Task: estimate the r2SCAN-D4//PBE0-D3(BJ) result for the gas-phase reaction AlHCl2 → AlCl2 + H (remark: not checked against measurements).
Answer: bond dissociation enthalpy at 298 K 334.4 kJ/mol